DFT results

hydrogen-occupied oxygen vacancy (one H) in a-In-Ga-Zn-O, metal atomic ratio In:Ga:Zn = 3:1:2, charge +1, with H bonded to Zn at 1.68 Å, In at 1.84 Å, and 2.64 Å from the nearest O by DFT (r2SCAN) (remark: a learned potential made the glass; this method's wavenumbers just missed their lab check) => highest harmonic wavenumber of H 1610 cm-1, Bader charge of H -0.44 e
hydrogen interstitial defect in a-Ga-Zn-O, Ga/Zn = 1/1, charge -1, with H bonded to Zn at 1.66 Å, Zn at 1.88 Å, and 2.56 Å from the nearest O by DFT (r2SCAN) (remark: a learned potential made the glass; this method's wavenumbers just missed their lab check) => highest harmonic wavenumber of H 1426 cm-1, Bader charge of H -0.45 e
interstitial hydrogen in amorphous indium gallium zinc oxide (In:Ga:Zn = 2:3:1), charge -1, with H bonded to In at 1.79 Å, Ga at 1.83 Å, and 2.33 Å from the nearest O by DFT (r2SCAN) (remark: a learned potential made the glass; this method's wavenumbers just missed their lab check) => highest harmonic wavenumber of H 1671 cm-1, Bader charge of H -0.43 e
hydrogen interstitial defect in a-In-Ga-O, In/Ga = 1/5, charge -1, with H bonded to Ga at 1.54 Å, and 2.47 Å from the nearest O by DFT (r2SCAN) (remark: a learned potential made the glass; this method's wavenumbers just missed their lab check) => highest harmonic wavenumber of H 2005 cm-1, Bader charge of H -0.38 e
hydrogen interstitial defect in a-In-Ga-O, In/Ga = 1/1, charge -1, with H bonded to Ga at 1.71 Å, Ga at 2.00 Å, and 2.36 Å from the nearest O by DFT (r2SCAN) (remark: a learned potential made the glass; this method's wavenumbers just missed their lab check) => highest harmonic wavenumber of H 1450 cm-1, Bader charge of H -0.51 e
hydrogen-occupied oxygen vacancy (one H) in a-In-Ga-Zn-O, metal atomic ratio In:Ga:Zn = 1:1:4, charge -1, with H bonded to Zn at 1.63 Å, Ga at 1.85 Å, and 2.50 Å from the nearest O by DFT (r2SCAN) (remark: a learned potential made the glass; this method's wavenumbers just missed their lab check) => highest harmonic wavenumber of H 1526 cm-1, Bader charge of H -0.47 e
single H substituting for one O in amorphous In–Zn oxide of composition In:Zn = 1:1, charge +1, with H bonded to In at 1.93 Å, In at 1.96 Å, and 2.72 Å from the nearest O by DFT (r2SCAN) (remark: a learned potential made the glass; this method's wavenumbers just missed their lab check) => highest harmonic wavenumber of H 1407 cm-1, Bader charge of H -0.46 e
single H substituting for one O in amorphous In–W oxide of composition In:W = 14:1, charge +1, with H bonded to In at 1.98 Å, In at 2.15 Å, and 2.61 Å from the nearest O by DFT (r2SCAN) (remark: a learned potential made the glass; this method's wavenumbers just missed their lab check) => highest harmonic wavenumber of H 1102 cm-1, Bader charge of H -0.49 e
interstitial H in amorphous Ga-Zn oxide (Ga:Zn = 1:2), charge -1, with H bonded to Zn at 1.60 Å, Zn at 1.64 Å, and 2.41 Å from the nearest O by DFT (r2SCAN) (remark: a learned potential made the glass; this method's wavenumbers just missed their lab check) => highest harmonic wavenumber of H 1648 cm-1, Bader charge of H -0.38 e
interstitial H in amorphous In-Ga-Zn oxide (In:Ga:Zn = 1:4:1), charge -1, with H bonded to Ga at 1.70 Å, Ga at 1.75 Å, and 2.42 Å from the nearest O by DFT (r2SCAN) (remark: a learned potential made the glass; this method's wavenumbers just missed their lab check) => highest harmonic wavenumber of H 1712 cm-1, Bader charge of H -0.49 e
one hydrogen atom at an oxygen vacancy site in amorphous InGaZnO4 with a low density of 5.24 g/cm³, charge +1, with H bonded to Zn at 1.62 Å, Ga at 1.67 Å, and 2.49 Å from the nearest O by DFT (r2SCAN) (remark: a learned potential made the glass; this method's wavenumbers just missed their lab check) => highest harmonic wavenumber of H 1901 cm-1, Bader charge of H -0.46 e
hydrogen interstitial defect in a-Ga-Zn-O, Ga/Zn = 2/1, charge -1, with H bonded to Ga at 1.59 Å, and 2.40 Å from the nearest O by DFT (r2SCAN) (remark: a learned potential made the glass; this method's wavenumbers just missed their lab check) => highest harmonic wavenumber of H 1816 cm-1, Bader charge of H -0.44 e